DFT results

Q: What does PBEsol at r²SCAN's lattice give for the complex formed by B at the Mg position and Ti at the Mg position in B1 MgO (charge +3, Cs symmetry, local vibrational mode: the 2nd highest of 4) (remark: its lab check passed, but had no case like this)?
A: The harmonic vibrational frequency is 1135 cm⁻¹.

Task: estimate the r²SCAN+rVV10 result for the band of the in-plane vibration of H bonded to three Rh (mixed with the up-and-down vibration of H bonded to three Rh; the higher in wavenumber of 2 such; one mode per cell) at the reacting site after the step SiH2Cl* → SiH2* + Cl* (earlier: SiH2Cl2 dissociates at its bond to Cl) on bare Rh(111) (1.0 nm² cell) (remark: such values missed their lab check in r2SCAN+rVV10; the product may have lower forms).
Answer: harmonic frequency 719 cm⁻¹ and vibrational wavenumber in the harmonic approximation with hydrogen exchanged for deuterium 509 cm⁻¹

Q: What does rev-vdW-DF2 give for the band of the symmetric Si-Cl stretch of Cl bonded to Si (mixed with the Ge-Si stretch of Si bonded to three Cl and Ge; one mode per cell) at the reacting site after the step SiHCl3(g) → SiCl3* + H* (at the two atoms of one dimer (bare Ge and bare Ge)) on clean, 2×1-reconstructed (001) face of silicon (2.4 nm² supercell) (remark: the product may have lower forms)?
A: The harmonic frequency is 492 cm⁻¹.

Q: What does rev-vdW-DF2 give for the band of the O-H stretch of hydrogen-bonded OH bonded to two Zr (one mode per cell) at the reacting site after the step O-H* + HfCl4 → O-HfCl3* + HCl on OH-terminated monoclinic ZrO<sub>2</sub>(-111) (4.5 bridging OH nm⁻²) (1.3 nm² supercell) (remark: such values missed their lab check in r2SCAN+rVV10; the product may have lower forms)?
A: The harmonic frequency is 3525 cm⁻¹.

Task: estimate the r²SCAN+rVV10 result for the band of the bend of OH bonded to Si (mixed with the Si-O stretch of OH bonded to Si; motion of the slab's own bonds; the lower in wavenumber of 2 such; one mode per cell) at the reacting site before the step Hf-O-H* + SiMe3(NMe2) → Hf-O-SiMe3* + HNMe2 (earlier: HfCl4 binds at O-H and loses Cl as HCl, then H2O replaces the grafted group's Cl with OH, releasing HCl (three times)) on alpha-cristobalite SiO<sub>2</sub> (101) surface carrying 4.9 × 10¹⁴ single silanols/cm² (1.6 nm² supercell) (remark: such values missed their lab check in r2SCAN+rVV10).
Answer: harmonic frequency 985 cm⁻¹

Task: estimate the RPBE result for the complex formed by a substitutional Si dopant and the F interstitial in α-Ge (at the measured lattice, charge +1, C1 symmetry, local vibrational mode: the highest of 4, shared by the defect's Si and F).
Answer: harmonic mode frequency ω (64-site supercell, Brillouin zone sampled at one point) 601 cm⁻¹

Task: estimate the DFT (PBEsol) result for the band of the skeletal bend at N bonded to two C and two Ru (mixed with the antisymmetric Ru-N stretch of N bonded to two C and two Ru; skeletal bend at Ru bonded to N and 9 Ru; the lower in wavenumber of 2 such; one mode per cell) at the reacting site after the step SiMe3* → SiMe2* + Me* (earlier: SiMe3(NMe2) dissociates at its bond to NMe2) on pristine Ru(0001) slab (1.0 nm² supercell) (remark: such values missed their lab check in r2SCAN+rVV10; the product may have lower forms).
Answer: harmonic frequency 400 cm⁻¹

Q: What does rev-vdW-DF2 give for the band of the bend of OH bonded to Ga (one mode per cell) at the reacting site after the step O-SiH3* + H2O → O-SiH2(OH)* + H2 (earlier: SiH3(NiPr2) binds at O-H and loses NiPr2 as HNiPr2) on a-InGaZnO<sub>4</sub> surface at a coverage of 6.9 OH/nm² (1.2 nm² supercell) (remark: such values missed their lab check in r2SCAN+rVV10; one small patch, and a learned potential made the glass; the product may have lower forms)?
A: The harmonic frequency is 826 cm⁻¹.

Q: What does rev-vdW-DF2 give for the band of the symmetric C-H stretch of CH3 bonded to N (6 modes per cell) at the reacting site after the step O-H* + Hf(NMe2)4 → O-Hf(NMe2)3* + HNMe2 on OH/4H-SiC(0001) (1 ML, Si on-top sites) (1.0 nm² supercell) (remark: an idealized termination; the product may have lower forms)?
A: The intensity-weighted ⟨ν̃_harm⟩ is 2855 cm⁻¹.

Task: estimate the PBEsol at r²SCAN's lattice result for Al on Ti's site next to interstitial H in tetragonal SrTiO3 (I4/mcm) (charge 0, C1 but nearly Cs symmetry, local vibrational mode: the 2nd highest of 3, a bend or wag of H across its bond to O) (remark: the perfect host has unstable modes in r2SCAN).
Answer: harmonic vibrational frequency 997 cm⁻¹

Q: What does r2SCAN meta-GGA give for the complex formed by Ge at the La position and Si at the La position in A-La<sub>2</sub>O<sub>3</sub> (charge 0, C1 but nearly Cs symmetry, local vibrational mode: the 2nd highest of 4 found about its light atoms) (remark: its lab check passed, but had no case like this)?
A: The harmonic vibrational frequency is 821 cm⁻¹ and the harmonic wavenumber for ²⁸Si → ³⁰Si isotopic substitution at the Si atom of the defect is 808 cm⁻¹.

Task: estimate the r2SCAN meta-GGA result for the complex formed by Mg at the Ga position and O at the P position in zinc blende GaP (F-43m) (charge 0, C3v symmetry, local vibrational mode: the 2nd highest of 2, 2-fold degenerate, in a phonon gap) (remark: its lab check passed, but had no case like this; the cell may be too small).
Answer: harmonic vibrational frequency 281 cm⁻¹, harmonic mode frequency ω (64-site supercell, Brillouin zone sampled at one point) 281 cm⁻¹, harmonic LVM frequency with the defect's ¹⁶O replaced by ¹⁸O 271 cm⁻¹ and harmonic frequency with ²⁶Mg replacing ²⁴Mg at the defect's Mg site 281 cm⁻¹